First-principles data

Calculations on TlAgMnSnCl6 (R3) (on the lattice of TlAgMnSnBr6) with LDA yield a total magnetic moment per atom of 0.50 Bohr magnetons per atom. Calculations on Ce2FeGe4 (Amm2) (+2% uniaxial strain along [100]) with rMS-RPBEl yield a total magnetic moment per atom of 0.26 Bohr magnetons per atom. Calculations on TiVAl (I4mm) (on the lattice of CoVAl) with TM yield a total magnetic moment per atom of 0.16 Bohr magnetons per atom. Calculations on U3O8 (triuranium octoxide) (Cmmm) (started as Cmmm) with rVV10+U yield a total magnetic moment per atom of 0.22 Bohr magnetons per atom. Calculations on Zr3IrCo2 (P-3m1) with GGA-PBEsol (remark: not the ground state; doubtful) yield a total magnetic moment per atom of 0.31 Bohr magnetons per atom. With HSE, we obtain for Mn4HgO5 (I4/m) a total magnetic moment per atom of 1.95 Bohr magnetons per atom. With r²SCAN, we obtain for Ag2FeCuP2O8 (P-4) (+3% uniaxial strain along [001], other dimensions held) a total magnetic moment per atom of 0.36 Bohr magnetons per atom. Calculations on CoPt2Ni8 (C2/m) with r²SCAN yield a total magnetic moment per atom of 0.78 Bohr magnetons per atom.